Calculations on monoclinic titanium trisulphide (TiS3) (P21/m, No. 11) with derived from HSE06, and from the study of doping limits (r²SCAN+rVV10, against HSE06's band edges) yield a width of the Fermi-level window between the doping limits of 2.76 eV.